At the CCSD(T)//ωB97X-D3(BJ) level, the appearance of Cl⁺ from gaseous TiCl(OH) under electron impact (co-products: Ti(OH) + 2 e⁻) (remark: not checked against measurements; a ground state's spin is unsure) shows a thermochemical threshold energy at 0 K of 18.25 eV. At the r²SCAN + Boltzmann transport level, Pd2Nb (Immm) (remark: this method missed its lab check) shows an electron mean free path at 295 K, as ρλ over the phonon-limited resistivity (along a) of 6.17 nm, an electron mean free path at 295 K, as ρλ over the phonon-limited resistivity (along b) of 7.67 nm, an electron mean free path at 295 K, as ρλ over the phonon-limited resistivity (along c) of 7.52 nm, a current-weighted electron mean free path at 295 K (along a) of 7.69 nm, a current-weighted electron mean free path at 295 K (along b) of 8.15 nm and a current-weighted electron mean free path at 295 K (along c) of 8.59 nm. According to r²SCAN+rVV10, the reaction Si-C + CH3OH → Si-OCH3 + H-C of one molecule with one Si-C bond in hydrogenated amorphous silicon carbonitride (SiCN:H) with 39% H (modelled as Si36N22C28H54) (at one 1.89 Å bond picked as typical, with the attacked Si bonded to 3 N and 1 C, and the leaving C to 2 H and 2 Si at angles of 107°, 110° and 115° to the bond, with the molecule beside it, before it reacts) (remark: the glass is a bond-switching model) has a distance from the attacked Si to the leaving C of 1.89 Å, a distance from the attacked Si to the molecule's O of 5.51 Å, a distance from the molecule's O to the transferred H of 0.98 Å and a distance from the leaving C to the transferred H of 6.02 Å. According to ωB97M-V//ωB97X-D3(BJ), CF3OCHF2⁻(g, loosely bound complex) → CF3OCHF(g) + F⁻(g) (parent molecule: difluoromethyl trifluoromethyl ether) (remark: not checked against measurements) has a dissociation energy at 0 K of 2.40 eV. According to RPBE ΔSCF on r²SCAN+rVV10 geometries, a surface Ni atom (bonded to 4 Si, and to Cl of the adsorbate; 0.3 Å above the adsorbate-free surface's top heavy atom; one of 2 alike) beside reacted SnCl4 (split into Cl2Sn (on Ni and Si) and 2 × Cl (on Si)) on clean NiSi(010) slab (Miller indices referred to the Pnma cell with b shortest) (surface coverage 0.89 nm⁻²) (remark: its lab check passed, but had no case like this; the thin slab distorts; the surface is metastable, as it has a lower form; other products may be lower) has a core-level Ni 2p3/2 binding-energy shift (relative to the substrate's own line) of -0.89 eV. At the LAK on r²SCAN geometries level, an O atom (bonded to 1 In and 2 Ga at 1.78 to 2.11 Å) in melt-quenched amorphous InGaZnO4 (quench rate 270 K/ps) (quenched sample no. 5, free of defects) (remark: such values missed their lab check; a learned potential made the glass) shows a quadrupole coupling C_Q of ¹⁷O of 5.04 MHz. At the RPBE//rev-vdW-DF2 level, Rh(CH2CHCH2)3 on H/Rh(111) at an H precoverage of 12.7 atoms/nm² (1.57 nm² surface supercell) (remark: the same calculation in rev-vdW-DF2 missed its lab check on clean surfaces) shows an adsorption energy (negative if bound) of 0.40 eV. According to RPBE//rev-vdW-DF2, the reaction Ir(MeCp)(chd)* → Ir(MeCp)* + chd* on Ir(111) (chd: 1,3-cyclohexadiene) (remark: the path may rise further; only an estimate, as no saddle converged; the reactant is unbound in this method, so this means little) has an activation barrier from the adsorbed reactant of 1.62 eV. According to r²SCAN+rVV10, a Ru adatom on S-covered Ru(0001) (θ = 0.25 ML) (remark: not checked against measurements; functionals disagree on its spin; the added element's arrangement is assumed) has a hopping diffusion barrier in the easiest direction of 0.620 eV. At the LAK ΔSCF on r²SCAN geometries level, an O atom (of a hydroxyl; neighbours In at 2.13 Å (which has 5 O), Zn at 2.16 Å (4 O), In at 2.22 Å (5 O); H at 0.976 Å; 0.98 Å from the defect) at interstitial H (charge +1; as a hydroxyl; nearest metals In at 2.6 Å, In at 2.7 Å, Zn at 2.9 Å, In at 3.2 Å and In at 3.3 Å) in amorphous indium gallium zinc oxide with an atomic ratio of In:Ga:Zn = 4:2:3 (remark: a learned potential made the glass; without the cell's charged background, about 0.2 eV higher per unit of positive charge) shows a core-level O 1s binding-energy shift (relative to its element's mean in the defect-free film) of 1.97 eV. According to ωB97M-V/SMD//B3LYP-D4 with no outer waters, the [Ce(NH2O)(H2O)6]²⁺ complex in water (distorted dodecahedral, doublet, ligand bound by 1 O on N and 1 amine N; ligand, in any protonation state: hydroxylamine) has a HOMO energy of -8.550 eV, a LUMO energy (may be a diffuse state) of 0.247 eV, a continuum solvation energy of -951.1 kJ/mol and a dipole moment (about the center of mass) of 15.16 D. According to harmonic transition-state theory on r²SCAN+rVV10//rev-vdW-DF2, the dissociation of Al(CH3CH(CH2)CH3)2(acac)* into Al(CH3CH(CH2)CH3)(acac)* and CH3CH(CH2)CH3* on Al/Ni-terminated NiAl(110) (acac: acetylacetonate) (remark: the same calculation in rev-vdW-DF2 missed its lab check on barriers) has a log10 of the forward rate constant in s⁻¹ (200 °C) of 5.2, a log10 of the forward rate constant in s⁻¹ (300 °C) of 6.6, a log10 of the forward rate constant in s⁻¹ (400 °C) of 7.7, a log10 of the backward rate constant in s⁻¹ (300 °C, per site at unit coverages) of 2.0 and a log10 of the reaction probability per collision from the gas (300 °C) of -2.1.